Q: What does r2SCAN give for GaAl3N4 (Pm, No. 6) (+2% (010) biaxial strain)?
A: The direction-averaged hole mass mh (harmonic mean) is 0.686 m_0, the total energy per atom referenced to zero strain is 11.30 meV atom⁻¹ and the mean in-plane normal stress in the tension-positive convention is 8.392 GPa.

Task: estimate the LDA result for a sheet of In6Se5S (remark: doubtful).
Answer: direction-averaged hole mass mh (harmonic mean) 4.610 m_0

Q: What does PBE give for K2Li2GeSe4 (Fddd)?
A: The direction-averaged hole mass mh (harmonic mean) is 1.099 m_0, the shear modulus (VRH average) is 9.72 GPa, the modulus of elasticity (Hill average) is 25.62 GPa, the νH is 0.317 and the longitudinal sound velocity vl (polycrystalline) is 3.353 km/s.

Q: What does PBE+D4 give for GaAlO3 (R3m) (+2% biaxial strain in the (0001) plane, other dimensions held)?
A: The direction-averaged hole mass mh (harmonic mean) is 0.704 m_0, the total energy per atom referenced to zero strain is 12.57 meV atom⁻¹ and the mean in-plane normal stress in the tension-positive convention is 9.860 GPa.

Task: estimate the mBJ result for HfZrTi2O8 (Imm2, No. 44) (+1.6% (001) biaxial strain).
Answer: direction-averaged hole mass mh (harmonic mean) 2.774 m_0

Task: estimate the PBE result for Lu2NAs (P3m1) (remark: doubtful).
Answer: direction-averaged hole mass mh (harmonic mean) 1.284 m_0

Q: What does r2SCAN+SOC give for BeCdHgSe3 (P3m1, No. 156)?
A: The direction-averaged hole mass mh (harmonic mean) is 0.173 m_0.

Q: What does PBEsol give for iodine pentoxide (P21/c, No. 14) (+1.5% (010) biaxial strain) (remark: doubtful)?
A: The direction-averaged hole mass mh (harmonic mean) is 3.809 m_0.